DFT results

Compound & Symmetry & System & Functional & Remark & Result \\
\hline
InN$_3$Sc$_2$ & P$\bar{3}$m1 & +1.6% biaxial strain in the (0001) plane & PBE+rVV10L & - & strain energy E$_s$ 7.819 meV atom⁻¹; mean biaxial stress (tension positive) 6.620 GPa \\
AsCd$_2$Cl & P3m1 & -2% uniaxial strain along [0001] & MACE-MPA-0 (machine-learned potential) & doubtful: it relaxed to a cell whose proportions differ from the given one's by over 8%; without LO-TO splitting & highest phonon wavenumber at q = 0 (without LO–TO splitting) 205 1/cm \\
PtS$_4$Zr & P2/m & -1% biaxial strain in the (100) plane & LDA (VWN) & - & calculated E$_{gap}$ 0.46 eV \\
AsILaNa & P4/mmm & - & GGA-PBE & - & formation energy per atom -1.27 eV/atom \\